First-principles data

Sc2Y2AlN5 (R3m) (+1.5% biaxial strain in the (0001) plane) was studied in PET-OMAD-S (machine-learned potential), where its total energy per atom referenced to zero strain equals 6.824 meV atom⁻¹ and its avg. in-plane stress (+ = tension) equals 6.051 GPa. Within rigid-ion Morse (force field), MgZn2O3 (Cm, #8) (+1.2% (100) biaxial strain) is found to have a total energy per atom referenced to zero strain of 1.883 meV atom⁻¹ and an avg. in-plane stress (+ = tension) of 2.137 GPa. Within PET-OMat-S (machine-learned potential), RuCoSi2 (P2_1, #4) (-4.5% (001) biaxial strain) is found to have a total energy per atom referenced to zero strain of 52.86 meV atom⁻¹ and an avg. in-plane stress (+ = tension) of -16.59 GPa. Si2GeSn (P-4m2) (+1.6% uniaxial strain along [110], other dimensions held) was studied in PET-OMAD-S (machine-learned potential), where its total energy per atom referenced to zero strain equals 1.892 meV atom⁻¹ and its uniaxial stress (tension positive) equals 1.588 GPa. LaCo3B4O12 (R32, #155) (+3% (0001) biaxial strain) was studied in SevenNet-l3i5 (machine-learned potential), where its total energy per atom referenced to zero strain equals 13.94 meV atom⁻¹ and its avg. in-plane stress (+ = tension) equals 7.253 GPa. Within PBEsol, ScPb2TaO6 (Amm2, #38) (-0.5% [001] uniaxial strain) is found to have a total energy per atom referenced to zero strain of 0.143 meV atom⁻¹ and a uniaxial stress (tension positive) of -0.721 GPa. scandium monogermanide (Cmcm, #63) (+1% (100) biaxial strain) was studied in MACE-MPA-0 (machine-learned potential), where its total energy per atom referenced to zero strain equals 2.047 meV atom⁻¹ and its avg. in-plane stress (+ = tension) equals 1.679 GPa. Within PBE, palladium diantimonide (C2/c, #15) (-2.4% (001) biaxial strain) is found to have a total energy per atom referenced to zero strain of 9.560 meV atom⁻¹ and an avg. in-plane stress (+ = tension) of -2.404 GPa.